| Crystal | Space group | System | Method | Remark | Result |
|---|---|---|---|---|---|
| HfTeSe4 | P2/m | atomically thin sheet, 1 layer | HSE06+D3(BJ) | doubtful | CBM effective mass 0.17 m₀ |
| SrCuO6I | P312 | - | r²SCAN | - | a-axis lattice constant 5.119 angstrom; c-axis length 5.402 angstrom; D_calc 5.067 g cm⁻³; average nearest-neighbor distance 1.965 angstrom; shortest interatomic distance d_min 1.883 angstrom |